Relaxed structures from a DFT study of a Ge vacancy near the interface of GeO2 on Ge(001)

They can include metastable forms and reference structures, such as a clean host or a free molecule. Learned potentials proposed many of the starting structures, and made any amorphous part.

A periodic cell (Ge123H6O63, charge +3, net moment 1 μB), relaxed in r2SCAN:
192
Lattice="11.3532 0 0 0 11.3532 0 0.4811 -0.3806 28.5721" pbc="T T T"
H 4.398 9.237 0.067
O 4.961 4.884 0.156
O 5.801 0.541 0.595
O 3.171 2.815 0.848
O 8.583 8.222 0.8
H 11.162 5.418 1.02
Ge 7.219 1.334 1.306
Ge 2.04 7.395 1.264
Ge 9.774 9.46 1.299
Ge 1.971 1.632 1.424
Ge 4.283 4.015 1.53
Ge 10.179 4.354 1.498
Ge 3.869 9.134 1.478
Ge 7.46 7.088 1.636
Ge 0.214 8.375 2.647
Ge 0.165 2.742 2.736
Ge 3.066 11.156 2.688
Ge 8.609 11.153 2.684
Ge 5.937 2.771 2.839
Ge 2.94 5.628 2.794
Ge 5.749 8.331 2.856
Ge 8.753 5.58 3.015
Ge 4.499 1.235 4.128
Ge 10.088 1.25 4.082
Ge 1.533 9.866 4.127
Ge 1.532 4.158 4.193
Ge 10.219 7.037 4.249
Ge 7.181 9.812 4.194
Ge 7.275 4.163 4.314
Ge 4.437 6.904 4.305
Ge 3.028 2.709 5.529
Ge 8.699 2.679 5.622
Ge 2.969 8.416 5.582
Ge 8.7 8.398 5.636
Ge 0.123 11.24 5.583
Ge 0.19 5.604 5.714
Ge 5.857 11.24 5.663
Ge 5.863 5.521 5.768
Ge 1.581 1.312 6.937
Ge 10.146 4.087 7.012
Ge 4.408 9.814 6.997
Ge 10.082 9.847 7.04
Ge 7.274 1.299 7.061
Ge 4.396 4.081 7.057
Ge 7.333 6.946 7.141
Ge 1.618 7.014 7.079
Ge 2.988 -0.095 8.413
Ge 8.681 -0.108 8.502
Ge 0.197 2.717 8.469
Ge 5.86 2.726 8.482
Ge 3.02 5.56 8.487
Ge 5.854 8.405 8.47
Ge 11.493 8.411 8.469
Ge 7.349 4.297 9.646
Ge 9.979 6.944 9.724
Ge 4.388 1.312 9.849
Ge 1.588 9.844 9.834
Ge 10.121 1.314 9.883
Ge 1.584 4.15 9.892
Ge 4.438 6.997 9.886
Ge 7.232 9.846 9.903
Ge 8.694 2.858 11.184
Ge 5.9 5.555 11.244
Ge 11.446 5.589 11.226
Ge 0.196 -0.117 11.297
Ge 5.77 -0.095 11.295
Ge 3.01 2.727 11.319
Ge 3.013 8.448 11.279
Ge 8.662 8.378 11.27
Ge 7.196 1.439 12.534
Ge 1.556 7.025 12.605
Ge 1.627 1.26 12.729
Ge 4.45 4.16 12.694
Ge 10.096 4.181 12.708
Ge 7.231 6.988 12.706
Ge 10.143 9.789 12.661
Ge 4.375 9.855 12.77
Ge 8.628 -0.018 13.866
Ge 11.557 2.723 14.092
Ge 2.972 5.614 14.072
Ge 11.584 8.386 14.147
Ge 5.852 2.738 14.157
Ge 8.683 5.62 14.165
Ge 5.786 8.376 14.158
Ge 2.988 -0.104 14.303
Ge 10.064 1.258 15.345
Ge 7.297 9.894 15.301
Ge 1.625 4.15 15.48
Ge 7.253 4.195 15.545
Ge 10.166 6.984 15.572
Ge 4.249 7.055 15.602
Ge 4.525 1.276 15.659
Ge 1.554 9.785 15.73
Ge 9.152 8.976 16.594
Ge 8.924 2.878 16.802
Ge 10.882 10.798 16.752
Ge 6.023 -0.214 16.927
Ge 3.317 3.051 16.947
Ge 11.351 5.285 16.935
Ge 5.638 5.487 16.915
O 10.109 4.081 17.251
Ge 2.943 8.412 17.328
O 4.484 4.276 17.5
H 6.923 0.641 17.814
O 6.338 6.494 18.184
O 8.384 8.836 18.184
O 8.44 2.162 18.333
H 0.57 5.58 18.299
O 10.814 0.191 18.358
O 2.498 2.492 18.397
Ge 4.707 9.738 18.435
O 2.066 7.418 18.563
O 3.965 -0.239 19.249
O 10.667 7.506 19.3
O 6.792 3.958 19.571
O 1.102 9.735 19.632
Ge 9.194 8.405 19.681
O 5.514 8.764 19.674
Ge 8.27 3.03 19.849
Ge 6.349 7.231 19.791
Ge 0.941 8.001 19.806
Ge 11.088 10.8 19.92
Ge 2.624 2.969 20.088
O 9.706 3.965 20.127
O 3.902 4.139 20.244
O 1.166 3.812 20.494
O 7.965 7.458 20.456
O 9.719 9.857 20.508
Ge 5.538 4.406 20.739
Ge 3.984 0.241 20.928
O 11.515 0.734 20.97
O 5.628 6.138 20.955
O 2.856 1.556 21.073
O 8.06 1.918 21.17
O 5.616 0.723 21.312
Ge 10.985 3.897 21.32
O 1.228 7.599 21.474
O 3.518 10.216 21.872
Ge 6.592 1.911 22.131
O 10.867 5.443 22.074
O 5.909 3.528 22.201
O 10.708 2.748 22.595
O 5.691 8.403 22.576
Ge 11.239 1.088 22.665
Ge 0.412 6.734 22.785
O 10.05 -0.02 23.24
Ge 4.427 9.491 23.173
O 3.415 2.82 23.598
O 10.441 7.569 23.617
O 1.29 0.957 23.698
O 7.703 6.417 23.71
O 7.005 1.51 23.757
Ge 6.114 7.171 23.779
O 1.695 6.253 23.877
H 3.94 3.521 24.003
O 4.668 6.138 23.965
O 3.221 8.628 24.095
O 5.027 10.827 24.131
Ge 3.181 6.938 24.534
Ge 2.116 2.216 24.588
Ge 9.237 6.724 24.605
O 7.928 10.335 24.646
Ge 6.565 0.081 24.652
Ge 9.528 -0.291 24.895
O 1.009 3.532 24.886
O 10.049 5.246 25.098
O 6.024 8.239 25.183
O 10.492 9.773 25.559
H 9.515 0.963 25.744
O 2.825 1.491 26.016
Ge 11.24 4.297 25.959
O 8.741 7.617 26.045
O 6.403 0.66 26.301
O 3.07 6.718 26.274
Ge 7.097 8.012 26.525
O 1.723 10.141 26.51
O 10.371 2.995 26.774
Ge 11.524 9.442 26.894
O 11.772 7.719 26.986
Ge 2.661 0.132 27.075
O 0.846 5.084 27.213
O 6.386 6.601 27.277
Ge 1.719 6.606 27.398
O 6.903 9.434 27.531
O 4.19 10.764 27.541
Ge 5.934 10.917 27.559
O 8.058 4.278 27.665
Ge 9.349 3.2 28.187
Ge 6.937 5.404 28.421
O 10.803 9.934 28.428
O 1.77 0.658 28.498
O 8.651 1.608 28.542

A periodic cell (Ge123H6O63, charge +4), relaxed in r2SCAN:
192
Lattice="11.3532 0 0 0 11.3532 0 0.4811 -0.3806 28.5721" pbc="T T T"
H 4.399 9.224 0.052
O 4.952 4.887 0.153
O 5.802 0.528 0.593
O 3.164 2.813 0.844
O 8.573 8.223 0.795
H 11.166 5.413 1.015
Ge 2.027 7.391 1.24
Ge 7.214 1.333 1.289
Ge 9.765 9.458 1.283
Ge 1.961 1.629 1.41
Ge 4.274 4.015 1.52
Ge 10.175 4.35 1.48
Ge 3.858 9.128 1.458
Ge 7.451 7.083 1.62
Ge 0.209 8.371 2.642
Ge 0.158 2.74 2.726
Ge 3.06 11.151 2.672
Ge 8.608 11.157 2.682
Ge 5.929 2.766 2.834
Ge 2.918 5.631 2.784
Ge 5.74 8.332 2.841
Ge 8.748 5.576 2.998
Ge 4.491 1.23 4.115
Ge 10.088 1.249 4.077
Ge 1.526 9.865 4.117
Ge 1.518 4.156 4.187
Ge 10.211 7.03 4.238
Ge 7.173 9.813 4.178
Ge 7.273 4.158 4.298
Ge 4.422 6.906 4.282
Ge 3.02 2.705 5.52
Ge 8.704 2.682 5.611
Ge 2.963 8.417 5.575
Ge 8.688 8.39 5.619
Ge 0.122 11.236 5.58
Ge 5.844 5.517 5.734
Ge 0.162 5.59 5.716
Ge 5.849 11.239 5.655
Ge 1.574 1.315 6.935
Ge 7.286 1.292 7.041
Ge 4.395 4.081 7.041
Ge 10.084 4.114 7.049
Ge 4.402 9.814 6.992
Ge 10.063 9.844 7.027
Ge 7.3 6.939 7.098
Ge 1.621 6.989 7.061
Ge 2.999 -0.079 8.405
Ge 5.882 2.735 8.45
Ge 0.168 8.428 8.428
Ge 8.686 -0.104 8.5
Ge 0.184 2.725 8.453
Ge 3.029 5.558 8.484
Ge 5.855 8.398 8.456
Ge 7.357 4.27 9.698
Ge 4.41 1.326 9.85
Ge 1.609 9.855 9.846
Ge 10.138 1.309 9.88
Ge 1.599 4.135 9.876
Ge 4.446 6.999 9.881
Ge 7.229 9.85 9.887
Ge 10.171 7.106 9.975
Ge 8.73 2.843 11.201
Ge 0.208 -0.114 11.302
Ge 5.78 -0.093 11.293
Ge 3.023 2.727 11.316
Ge 11.509 5.534 11.292
Ge 5.908 5.573 11.25
Ge 8.621 8.42 11.332
Ge 3.031 8.45 11.28
Ge 7.198 1.443 12.541
Ge 1.589 7.045 12.637
Ge 1.642 1.263 12.735
Ge 4.461 4.156 12.697
Ge 10.1 4.168 12.749
Ge 7.231 6.976 12.746
Ge 10.169 9.807 12.695
Ge 4.386 9.862 12.778
Ge 8.631 -0.008 13.882
Ge 11.574 2.715 14.111
Ge 2.994 5.611 14.088
Ge 5.857 2.74 14.162
Ge 8.699 5.622 14.192
Ge 0.245 8.388 14.171
Ge 5.787 8.381 14.176
Ge 2.997 -0.1 14.311
Ge 7.306 9.895 15.315
Ge 10.075 1.257 15.358
Ge 1.641 4.149 15.491
Ge 7.258 4.193 15.553
Ge 10.183 6.984 15.597
Ge 4.257 7.059 15.62
Ge 4.536 1.276 15.669
Ge 1.568 9.796 15.748
Ge 9.162 8.978 16.608
Ge 8.926 2.876 16.812
Ge 10.889 10.799 16.767
Ge 6.032 -0.214 16.938
Ge 5.649 5.486 16.929
Ge 3.329 3.049 16.958
Ge 11.365 5.282 16.957
O 10.115 4.08 17.237
Ge 2.95 8.415 17.343
O 4.496 4.274 17.505
H 6.931 0.648 17.82
O 6.343 6.506 18.183
O 8.387 8.84 18.19
O 8.436 2.162 18.337
H 0.589 5.548 18.325
O 10.806 0.194 18.367
O 2.503 2.488 18.397
Ge 4.715 9.743 18.448
O 2.063 7.416 18.557
O 3.969 -0.232 19.248
O 10.669 7.504 19.285
O 6.789 3.961 19.57
O 1.1 9.735 19.613
Ge 9.198 8.399 19.688
O 5.523 8.767 19.68
Ge 6.352 7.23 19.801
Ge 0.94 8.002 19.805
Ge 8.266 3.033 19.857
Ge 11.089 10.799 19.929
Ge 2.621 2.969 20.092
O 9.707 3.962 20.115
O 3.901 4.136 20.239
O 1.16 3.814 20.476
O 7.97 7.449 20.458
O 9.726 9.848 20.516
Ge 5.535 4.403 20.742
Ge 3.981 0.245 20.932
O 11.513 0.733 20.975
O 5.621 6.137 20.953
O 2.845 1.553 21.072
O 8.059 1.92 21.174
O 5.613 0.731 21.306
Ge 10.984 3.901 21.313
O 1.223 7.61 21.473
O 3.515 10.212 21.863
Ge 6.589 1.912 22.136
O 10.864 5.452 22.053
O 5.907 3.53 22.204
O 10.713 2.757 22.592
O 5.683 8.399 22.567
Ge 11.229 1.092 22.668
Ge 0.405 6.739 22.78
O 10.03 -0.007 23.236
Ge 4.42 9.487 23.167
O 3.414 2.807 23.589
O 10.431 7.57 23.61
O 1.277 0.952 23.703
O 7.694 6.414 23.703
O 7 1.508 23.76
Ge 6.105 7.167 23.771
O 1.684 6.253 23.874
H 3.942 3.508 23.993
O 4.66 6.134 23.958
O 3.212 8.626 24.087
O 5.018 10.825 24.124
Ge 3.173 6.936 24.524
Ge 6.555 0.078 24.649
Ge 2.114 2.211 24.583
Ge 9.228 6.722 24.595
O 7.917 10.331 24.65
Ge 9.516 -0.288 24.892
O 1.017 3.535 24.881
O 10.043 5.244 25.084
O 6.013 8.237 25.173
O 10.489 9.777 25.547
H 9.501 0.96 25.748
Ge 11.234 4.294 25.942
O 2.823 1.484 26.011
O 8.733 7.613 26.038
O 6.387 0.657 26.298
O 3.058 6.72 26.267
Ge 7.089 8.012 26.511
O 1.724 10.124 26.516
O 10.364 2.991 26.757
Ge 11.515 9.441 26.883
O 11.749 7.716 26.99
Ge 2.654 0.126 27.067
O 0.829 5.081 27.207
O 6.375 6.601 27.266
Ge 1.701 6.603 27.376
O 6.89 9.427 27.527
O 4.178 10.768 27.562
Ge 5.923 10.91 27.553
O 8.048 4.272 27.658
Ge 9.345 3.197 28.167
Ge 6.927 5.403 28.402
O 10.794 9.936 28.42
O 1.757 0.658 28.489
O 8.647 1.605 28.531

A periodic cell (Ge123H6O63), relaxed in r2SCAN:
192
Lattice="11.3532 0 0 0 11.3532 0 0.4811 -0.3806 28.5721" pbc="T T T"
H 4.374 9.262 0.112
O 4.978 4.845 0.158
O 5.786 0.558 0.599
O 8.568 8.215 0.827
O 3.158 2.812 0.861
H 11.138 5.415 1.054
Ge 7.206 1.34 1.349
Ge 2.032 7.411 1.32
Ge 9.753 9.458 1.348
Ge 1.964 1.635 1.477
Ge 3.866 9.149 1.532
Ge 4.274 4.013 1.558
Ge 10.178 4.346 1.573
Ge 7.442 7.103 1.703
Ge 0.189 8.373 2.69
Ge 3.055 11.165 2.743
Ge 8.588 11.156 2.716
Ge 0.173 2.733 2.807
Ge 2.932 5.61 2.808
Ge 5.922 2.775 2.868
Ge 5.73 8.345 2.924
Ge 8.728 5.575 3.067
Ge 10.05 1.251 4.138
Ge 4.498 1.24 4.19
Ge 1.519 9.86 4.172
Ge 1.544 4.172 4.263
Ge 4.405 6.876 4.333
Ge 10.205 7.024 4.305
Ge 7.187 9.825 4.269
Ge 7.257 4.148 4.372
Ge 3.054 2.711 5.593
Ge 2.96 8.403 5.611
Ge 0.101 11.233 5.615
Ge 5.864 -0.068 5.737
Ge 8.696 2.675 5.691
Ge 0.162 5.561 5.746
Ge 8.662 8.368 5.677
Ge 5.809 5.503 5.798
Ge 1.583 1.301 6.97
Ge 4.411 9.805 7.028
Ge 10.05 4.143 7.14
Ge 1.59 6.992 7.086
Ge 10.052 9.828 7.063
Ge 7.235 1.385 7.192
Ge 4.457 4.032 7.187
Ge 7.297 6.875 7.184
Ge 0.205 2.713 8.438
Ge 2.981 11.239 8.412
Ge 8.662 -0.108 8.509
Ge 2.998 5.543 8.482
Ge 5.847 8.397 8.464
Ge 11.486 8.399 8.466
Ge 5.992 2.898 8.834
Ge 8.565 5.337 8.808
Ge 4.401 1.305 9.806
Ge 10.121 1.327 9.844
Ge 1.582 9.825 9.808
Ge 1.579 4.127 9.909
Ge 4.443 6.963 9.851
Ge 10.071 6.96 9.85
Ge 7.236 9.821 9.915
Ge 8.617 2.966 10.99
Ge 5.915 5.417 11.106
Ge 0.189 -0.126 11.281
Ge 5.764 -0.097 11.272
Ge 3.017 2.684 11.299
Ge 11.507 5.588 11.283
Ge 3.02 8.436 11.272
Ge 8.669 8.373 11.295
Ge 7.215 1.491 12.449
Ge 7.21 6.9 12.627
Ge 1.601 7.008 12.631
Ge 1.617 1.246 12.707
Ge 4.454 4.147 12.667
Ge 10.056 4.167 12.655
Ge 4.389 9.841 12.746
Ge 10.123 9.806 12.661
Ge 8.632 0.025 13.812
Ge 11.535 2.684 14.033
Ge 5.862 2.725 14.108
Ge 2.99 5.606 14.058
Ge 8.664 5.601 14.118
Ge 5.774 8.338 14.094
Ge 11.584 8.386 14.117
Ge 2.989 -0.122 14.271
Ge 7.306 9.878 15.22
Ge 10.045 1.27 15.345
Ge 1.615 4.118 15.434
Ge 7.256 4.173 15.542
Ge 10.158 6.969 15.525
Ge 4.527 1.269 15.623
Ge 4.274 7.024 15.599
Ge 1.551 9.775 15.714
Ge 9.151 8.966 16.521
Ge 10.879 10.784 16.696
Ge 8.942 2.898 16.777
Ge 3.317 3.032 16.892
Ge 11.35 5.277 16.85
Ge 5.631 5.455 16.867
Ge 6.029 11.11 16.853
O 10.127 4.084 17.309
Ge 2.944 8.4 17.28
O 4.461 4.263 17.497
H 6.948 0.584 17.752
O 8.388 8.831 18.132
H 0.615 5.656 18.176
O 6.376 6.422 18.167
O 10.807 0.167 18.324
O 8.466 2.155 18.322
O 2.507 2.468 18.366
Ge 4.716 9.716 18.37
O 2.105 7.437 18.591
O 3.979 11.084 19.227
O 10.678 7.51 19.297
O 6.741 3.892 19.55
Ge 9.188 8.403 19.626
O 5.512 8.736 19.628
Ge 6.355 7.206 19.734
O 1.103 9.747 19.675
Ge 8.248 3.01 19.822
Ge 0.953 8.008 19.797
Ge 11.066 10.797 19.886
Ge 2.606 2.949 20.044
O 9.636 3.997 20.175
O 3.851 4.148 20.277
O 7.965 7.457 20.416
O 1.125 3.756 20.46
O 9.697 9.854 20.475
Ge 5.509 4.395 20.71
Ge 3.978 0.216 20.894
O 5.64 6.125 20.926
O 11.475 0.733 20.952
O 2.858 1.54 21.043
O 8.042 1.902 21.156
O 5.602 0.692 21.328
Ge 10.961 3.884 21.306
O 1.224 7.593 21.473
O 3.512 10.208 21.871
Ge 6.574 1.905 22.114
O 10.886 5.42 22.089
O 5.882 3.517 22.18
Ge 11.225 1.081 22.648
O 10.692 2.74 22.591
O 5.693 8.401 22.592
Ge 0.419 6.727 22.782
O 10.047 -0.029 23.246
Ge 4.423 9.49 23.171
O 3.384 2.816 23.615
O 10.445 7.554 23.624
O 1.276 0.956 23.685
O 6.983 1.515 23.748
O 7.704 6.417 23.726
Ge 6.115 7.174 23.799
O 1.706 6.249 23.873
H 3.901 3.528 24.01
O 4.668 6.142 23.979
O 3.221 8.628 24.1
O 5.024 10.822 24.135
Ge 2.084 2.209 24.604
Ge 9.241 6.721 24.625
Ge 3.177 6.94 24.555
O 7.923 10.345 24.637
Ge 6.558 0.088 24.655
Ge 9.525 -0.289 24.904
O 0.973 3.519 24.904
O 10.044 5.242 25.12
O 6.029 8.232 25.206
O 10.483 9.779 25.577
H 9.507 0.972 25.743
O 2.79 1.486 26.031
Ge 11.23 4.298 26.004
O 8.741 7.629 26.05
O 6.405 0.662 26.302
O 3.068 6.717 26.288
O 1.697 10.159 26.523
Ge 7.097 8.004 26.558
O 10.363 3.003 26.822
O 11.784 7.714 26.949
Ge 11.511 9.434 26.921
Ge 2.65 0.133 27.11
O 0.861 5.091 27.225
O 6.401 6.592 27.306
Ge 1.728 6.62 27.446
O 6.915 9.448 27.529
O 4.193 10.752 27.495
Ge 5.934 10.925 27.575
O 8.094 4.321 27.709
Ge 9.351 3.208 28.255
O 10.784 9.909 28.447
O 1.776 0.645 28.537
Ge 6.937 5.405 28.483
O 8.619 1.623 28.561

A periodic cell (Ge123H6O63, charge -1, net moment 1 μB), relaxed in r2SCAN:
192
Lattice="11.3532 0 0 0 11.3532 0 0.4811 -0.3806 28.5721" pbc="T T T"
O 4.982 4.832 0.143
H 4.351 9.27 0.098
O 5.778 0.564 0.593
O 3.156 2.81 0.847
O 8.564 8.212 0.813
H 11.124 5.413 1.039
Ge 7.201 1.348 1.346
Ge 2.027 7.417 1.325
Ge 9.747 9.456 1.344
Ge 1.963 1.637 1.478
Ge 4.271 4.012 1.55
Ge 3.861 9.156 1.525
Ge 10.169 4.346 1.573
Ge 7.441 7.102 1.702
Ge 0.181 8.375 2.69
Ge 3.051 11.166 2.744
Ge 8.585 11.161 2.701
Ge 0.17 2.734 2.8
Ge 2.928 5.609 2.798
Ge 5.915 2.778 2.866
Ge 5.726 8.347 2.91
Ge 8.725 5.577 3.07
Ge 10.05 1.249 4.129
Ge 4.491 1.241 4.193
Ge 7.181 9.832 4.248
Ge 1.514 9.861 4.174
Ge 1.537 4.175 4.253
Ge 4.396 6.881 4.321
Ge 10.204 7.026 4.308
Ge 7.251 4.148 4.373
Ge 3.043 2.719 5.586
Ge 2.955 8.402 5.613
Ge 0.098 11.235 5.618
Ge 8.697 2.666 5.678
Ge 0.161 5.554 5.745
Ge 8.651 8.385 5.656
Ge 5.864 11.275 5.724
Ge 5.798 5.516 5.787
Ge 1.577 1.305 6.976
Ge 4.403 9.807 7.031
Ge 10.035 4.151 7.13
Ge 1.588 6.989 7.093
Ge 10.051 9.825 7.064
Ge 7.221 1.379 7.172
Ge 4.455 4.023 7.169
Ge 7.303 6.895 7.152
Ge 2.991 -0.099 8.424
Ge 0.187 2.72 8.435
Ge 8.656 -0.099 8.502
Ge 3.01 5.536 8.481
Ge 5.848 8.392 8.454
Ge 11.468 8.381 8.479
Ge 6.065 2.965 8.79
Ge 8.455 5.275 8.765
Ge 4.443 1.348 9.769
Ge 10.015 6.908 9.808
Ge 1.58 9.822 9.803
Ge 10.092 1.351 9.86
Ge 1.574 4.128 9.904
Ge 4.476 6.935 9.865
Ge 7.235 9.82 9.909
Ge 8.596 2.977 11.06
Ge 5.963 5.396 11.149
Ge 5.763 -0.087 11.256
Ge 11.539 -0.121 11.276
Ge 3.034 2.69 11.282
Ge 11.482 5.581 11.267
Ge 3.026 8.425 11.266
Ge 8.667 8.358 11.281
Ge 7.216 1.469 12.475
Ge 1.589 6.999 12.618
Ge 1.628 1.252 12.696
Ge 4.451 4.154 12.677
Ge 10.071 4.155 12.683
Ge 7.209 6.915 12.654
Ge 4.393 9.842 12.738
Ge 10.118 9.8 12.65
Ge 8.633 0.006 13.826
Ge 11.559 2.684 14.046
Ge 5.853 2.718 14.114
Ge 2.979 5.603 14.059
Ge 8.675 5.605 14.129
Ge 5.777 8.352 14.107
Ge 11.581 8.382 14.111
Ge 2.993 -0.122 14.265
Ge 7.308 9.877 15.248
Ge 10.057 1.262 15.342
Ge 1.621 4.119 15.454
Ge 7.256 4.17 15.539
Ge 10.164 6.967 15.539
Ge 4.523 1.267 15.633
Ge 4.271 7.022 15.597
Ge 1.55 9.772 15.707
Ge 9.153 8.961 16.534
Ge 10.881 10.779 16.698
Ge 8.945 2.893 16.768
Ge 3.325 3.038 16.902
Ge 11.351 5.272 16.864
Ge 5.635 5.454 16.866
Ge 6.029 11.119 16.87
O 10.118 4.083 17.318
Ge 2.941 8.392 17.273
O 4.475 4.261 17.518
H 6.928 0.593 17.788
H 0.602 5.641 18.2
O 6.383 6.42 18.172
O 8.393 8.834 18.151
O 10.813 0.163 18.332
O 8.474 2.149 18.321
O 2.511 2.473 18.38
Ge 4.707 9.713 18.365
O 2.106 7.433 18.598
O 3.966 11.076 19.233
O 10.677 7.504 19.324
O 6.743 3.887 19.552
Ge 9.189 8.405 19.642
O 5.504 8.735 19.632
Ge 6.356 7.211 19.733
O 1.107 9.742 19.695
Ge 8.252 3.005 19.815
Ge 0.956 8.003 19.802
Ge 11.07 10.795 19.892
Ge 2.61 2.951 20.054
O 9.635 3.997 20.183
O 3.85 4.154 20.295
O 7.961 7.465 20.432
O 1.131 3.757 20.485
O 9.703 9.855 20.493
Ge 5.513 4.398 20.71
Ge 3.977 0.213 20.895
O 5.647 6.125 20.93
O 11.485 0.732 20.957
O 2.868 1.546 21.057
O 8.044 1.897 21.152
O 5.603 0.685 21.331
Ge 10.959 3.883 21.314
O 1.232 7.581 21.478
O 3.508 10.211 21.881
Ge 6.576 1.903 22.108
O 10.882 5.414 22.105
O 5.887 3.516 22.179
Ge 11.23 1.08 22.65
O 10.683 2.735 22.595
O 5.693 8.403 22.594
Ge 0.421 6.724 22.786
O 10.054 -0.032 23.247
Ge 4.422 9.49 23.176
O 3.387 2.827 23.621
O 10.447 7.554 23.625
O 1.282 0.962 23.686
O 6.985 1.514 23.744
O 7.707 6.418 23.724
Ge 6.117 7.174 23.799
O 1.708 6.246 23.877
H 3.896 3.544 24.017
O 4.671 6.141 23.977
O 3.222 8.624 24.104
O 5.024 10.822 24.139
Ge 2.085 2.216 24.607
Ge 9.243 6.722 24.626
Ge 3.18 6.937 24.56
O 7.923 10.346 24.628
Ge 6.559 0.09 24.655
Ge 9.525 -0.29 24.903
O 0.967 3.522 24.9
O 10.042 5.242 25.119
O 6.032 8.231 25.205
O 10.477 9.775 25.573
H 9.505 0.971 25.741
O 2.791 1.496 26.034
Ge 11.228 4.299 26.006
O 8.74 7.629 26.049
O 6.411 0.665 26.3
O 3.075 6.706 26.29
O 1.69 10.176 26.501
Ge 7.096 8.003 26.562
O 10.362 3.003 26.818
O 11.801 7.715 26.915
Ge 11.515 9.433 26.913
Ge 2.649 0.137 27.108
O 0.863 5.094 27.22
O 6.398 6.593 27.307
Ge 1.733 6.623 27.452
O 6.919 9.455 27.52
O 4.194 10.748 27.464
Ge 5.933 10.928 27.573
O 8.097 4.331 27.689
Ge 9.345 3.213 28.252
O 10.789 9.9 28.438
O 1.777 0.638 28.535
O 8.601 1.631 28.544
Ge 6.938 5.401 28.484
